Simulation summary

GGA-PBEsol run on Ca2Au2GaSn3 in Cm, at 0.5 GPa finished: electronic DOS in a window of about ±0.2 eV centered on the Fermi energy = 0.339 states/eV per atom
HSE run on rhombohedral Al₂Cu₄Co in R3̄m finished: electronic DOS in a window of about ±0.2 eV centered on the Fermi energy = 0.230 states/eV per atom, spin polarisation near the Fermi level = -6.16 %, maximum site-projected spin moment = 1.788 μB